First-principles data

[PBEsol] Σ3 [1-10] asymmetric tilt grain boundary joining the (441) and (225) planes in rocksalt MgO (remark: from thin grains and few k-points, so it can be tenths of an eV off; the two grains' band edges are offset, which narrows the gap): highest occupied level relative to the bulk valence band maximum = 0.78 eV, lowest unoccupied level measured from the bulk CBM = -0.99 eV